First-principles data

crystal  space group  system  functional  net Bader charge [e]  nearest-neighbor C-C distance [angstrom]
C  Fd-3m  (311) surface, 18.2 Å slab, cut between atomic planes 0.80 Å apart, reconstructed in a cell of 4.36 × 5.03 Å at 107°, for the C atom 0.80 Å below the outermost atom  r2SCAN  0.03  1.454